{"compound": "magnesium-doped HfO₂, antipolar orthorhombic phase (Pbca), 3.12% of cation sites doped, 1.56% of oxygen sites vacant as compensation", "system": "lattice-matched to the polar phase's (111) plane under +2% biaxial strain, own minimum-energy orientation, cation disorder from a single Hf₃₁MgO₆₃ SQS", "method": "r2SCAN+rVV10", "volume per cation [Å^3]": 33.81, "half the trace of the in-plane stress tensor (tensile positive) [GPa]": 8.7}
{"compound": "gaseous GeH3(SiH3)", "system": "name: (silyl)germane", "method": "B2GP-PLYP-D3(BJ)//ωB97X-D3(BJ)", "remark": "not checked against measurements", "AIE [eV]": 9.35}